DFT results

3/4-ML F-covered GaN(0001) (ML = one F per top Ga) after uptake of 3.8 HF per nm², simulation cell with a 1.05 nm² cross-section parallel to the surface | r2SCAN+rVV10 (remark: a rebuilt layer, which a real surface needn't reach; from a provisional projection; the polar slab has an unscreened field) | average F–Ga ICOHP of added F bonded to 2 Ga -3.90 eV | mean ICOBI per F–Ga bond, added F with 2 Ga neighbours 0.37